DFT results

Q: What does ωB97M-V/SMD//B3LYP-D4 give for the first intermediate (IM1) in the aqueous reaction of the H2PO4⁻ ion with Si(NH2)2(OH)-N(SiH3)2 (silicon nitride cluster model, Si-N cleavage) (3 further explicit waters, etchant at 1 mol/L, associative path; at this point: adduct)?
A: The Si-N Wiberg bond order (bond to the leaving group) is 0.68, the intrinsic atomic orbital charge on the central Si is 1.75 e and the intrinsic atomic orbital charge on the leaving N is -1.34 e.